WC gives Hf3ZrCo4Zn2 [C2] (remark: doubtful: it includes the strain energy of another functional's geometry) a formation energy per atom of -0.40 eV atom⁻¹.
DFT-r2SCAN predicts that a Br_Te center in BiYLaTe [No. 160] (1 in 7) has a substitutional energy of 0.75 eV.
LAK gives a Va_Po⁰ center in a sheet of RhPoBr (36-atom cell, from the pure elements) (remark: doubtful: it includes the strain energy of another functional's geometry) an E_f of 2.61 eV.
DFT-HSE06 gives a (100)-oriented surface of Zn₃Cu₂ [No. 43] (6.5 Å film) (remark: doubtful: the cells may differ in a second way, such as a distortion that only some of them made, so their differences needn't come from the stated change) a work function Φ of 4.68 eV.
r²SCAN+rVV10 predicts that a (112̄0)-oriented slab of ZnBeS₂ (about 7 Å thick ({110} on the underlying cubic axes), with Se for the outermost S) has an ionisation energy of 6.46 eV.
r²SCAN+rVV10 gives a Ni_Nb center in 1T-niobium(IV) selenide (25% Ni) a lattice constant a of 3.521 Å, a lattice parameter c of 6.140 Å, a mean distance between the dopant and its 6 nearest neighbours of 2.491 Å and a lattice volume change on a per-atom basis of -0.678 %.
DFT (LDA) gives a Cᵢ⁰ center in Al₇Ni₄Co₃ [No. 6] (28-atom cell) a density of states within about 0.4 eV of the Fermi energy of 0.490 states/eV per atom.
N12-SX predicts that a (110)-oriented slab of SnCaSr (about 11 Å thick, with Pb for the outermost Ca) has a computed minimum vertical band gap of 0.323 eV.